r2SCAN gives the (100) surface of GeSi5 (Imm2) (3.9 Å film, hydrogen-capped) an ionization energy of 5.2 eV.
SevenNet-0 (machine-learned potential) predicts that Nb3O8V (Immm, orthorhombic) has a mean atomic volume of 12 A^3/atom.
MEAM (force field) predicts that Ni3Pt2 (C2/m, monoclinic) has a mean atomic volume of 13 A^3/atom.
PBE gives a (0001) surface slab of InTi3 (about 7 Å thick, with Hf for the outermost In) a D(E) averaged from about 0.2 eV below to about 0.2 eV above E_F of 1.677 states/eV per atom, a spin polarisation in the vicinity of the Fermi level of 16.83 % and a max. atomic spin moment m_s of 0.522 μ_B.
HSEsol predicts that Sb substituting for Se in a sheet of In2SeS (11.1% Sb) (remark: doubtful: the k-mesh, or the interpolation on it, may be too coarse) has an ionization energy of 6.2 eV.
RPBE gives CoIn2Ni (P4/mmm, tetragonal) a calculated E_g of 0.0 eV.
r²SCAN+D3(BJ) gives an isolated sheet of ordered W0.5Mo0.5Se2 (Pmma, orthorhombic) (1 layer) a mean distance to the closest neighbouring atom of 2.528 Å, a thickness excluding van der Waals radii of 3.326 Å, a unit cell dimension a of 3.304 Å and a b-axis length of 5.724 Å.
MACE-MPA-0+D3(BJ) (machine-learned potential) gives BaCaHfO6Sn (I-4, tetragonal) (remark: doubtful: the cell and its end members may not have kept one structure) a mixing enthalpy with respect to I-42m BaCaHf2O6 and I-42m BaCaSn2O6 of -13.05 meV atom⁻¹.
PBEsol gives a neutral native Zr interstitial in CInZr2 MAX phase (P63/mmc, hexagonal) (32-atom cell, from the pure elements) a defect formation energy of 3.8 eV.
r2SCAN gives an isolated sheet of 1T-platinum diselenide (3 layers) an EA of 4.8 eV.
LDA gives a neutral Si vacancy in Hf3N8Si3 (R3, rhombohedral) (28-atom cell, from the pure elements) (remark: doubtful: it includes the strain energy of another functional's geometry) a defect formation energy of 6.9 eV.
MACE-MPA-0+D3(BJ) (machine-learned potential) gives a sheet of CdCl2 (R-3m) (2 layers) an energy of cleavage of 0.2 J m⁻².
r2SCAN predicts that a (001) surface slab of AlCo2Cu (about 8 Å thick (on the ordered crystal's own axes), with Ti for the outermost Al) (remark: doubtful) has a net spin moment of 0.6 μB per atom.
PBE+D3(BJ) gives an isolated sheet of BiSbTe3 (R3m, rhombohedral) (3 layers) an energy of cleavage of 0.5 J m⁻².
PBEsol gives the (010) CrHfN3Ta surface (Imm2, orthorhombic) (6.5 Å film) a net spin moment of 0.4 μB per atom.
PET-MAD-S 1.6 (machine-learned potential) gives Sb at the Mg position (site 1 of 2) in ordered Mg0.5Zn0.5O (P3m1, trigonal) (1 in 8) a ΔE_sub of 6.0 eV.
optB88-vdW predicts that Sn at the Bi position (site 1 of 2) in AlBi2GaO6 (R3, rhombohedral) (1 in 8) has a total spin moment m_s of the cell of 1 μ_B and a max. atomic spin moment m_s of 0.366 μ_B.
LAK gives an isolated sheet of BiGeSbTe4 (R3m, rhombohedral) (1 layer) (remark: doubtful: it includes the strain energy of another functional's geometry) a formation energy per atom of 0.0 eV per atom.
r2SCAN gives a neutral Se-on-S antisite (site 5 of 5) in Mg3S5SeZn3 (P3m1, trigonal) (36-atom cell) an average nearest-neighbor outward relaxation at the defect site of 0.087 Å and a greatest distance moved by any host atom of 0.100 Å.
PBE+D2 gives the (110) surface of CdZnTe2 (I-42d) (8.9 Å film) (remark: doubtful: it includes the strain energy of another functional's geometry) a γ_surf of 0.3 J m⁻².
PBE0@PBE predicts that ordered Sn0.5Si0.5O2 (C2221, orthorhombic) has a calculated min. direct gap of 5.610 eV.
PBE+D3(BJ) gives a neutral Mo-on-W antisite (next to 2 S and 4 Se) in MoS2Se2W (Cm, monoclinic) (24-atom cell, from the pure elements) a defect formation energy of -0.3 eV.
PBEsol gives the (11-20) InO4ScZn surface (R3m, rhombohedral) (8.5 Å film) an ionization energy of 5.4 eV.
HSEsol predicts that the (11-20) CdHgSSe surface (P3m1, trigonal) (6.5 Å film) has an ionization energy of 6.4 eV.